First-principles data

OH-terminated amorphous SiO₂ (4.1 OH nm⁻²), reaction O-H* + Co(iPr-amd)2 → O-Co(iPr-amd)* + HiPr-amd (Co(iPr-amd)2 = bis(N,N'-diisopropylacetamidinato)cobalt) at a full inhibitor layer of (dimethylamino)trimethylsilane (bound by SiMe3(NMe2) + H* → SiC3H9* + C2H7N; 2.8 per nm²), less one molecule per cell,, 1.45 nm² surface unit cell, gas-phase pressure of 10 Pa by transition-state theory on r2SCAN+rVV10 (remark: not checked against measurements; one patch of a glass that a learned potential made; the slab has a lower form; with estimated vibrations) -> log10 k in s⁻¹ for the product desorption step at 250 °C 7.7, base-10 logarithm of the reactive sticking coefficient, 250 °C -5.3